DFT results

Q: What does GGA-PBEsol give for lithium- and hafnium-codoped wurtzite GaN, with 4.17% and 8.33% of cation sites occupied, respectively (relaxed lattice parameters and positions (zero stress), one Ga$_{42}$Hf$_4$Li$_2$N$_{48}$ SQS, no configurational averaging) (remark: not checked against measurements)?
A: The static dielectric tensor component ε$_{11}$ = ε$_{22}$ at constant strain (3 ∥ c) is 10.57 and the static dielectric tensor component ε$_{33}$ at fixed strain is 12.09.

Task: estimate the DFT-LDA result for Y-doped wurtzite Al$_{0.67}$Sc$_{0.33}$N with Y on 16.7% of cation sites ((0001) epitaxial film, -3% biaxial strain, alloy modeled by one Al$_{24}$Sc$_{16}$Y$_8$N$_{48}$ SQS) (remark: not checked against measurements).
Answer: static dielectric tensor component ε$_{11}$ = ε$_{22}$ at constant strain (3 ∥ c) 10.92 and static dielectric tensor component ε$_{33}$ at fixed strain 14.18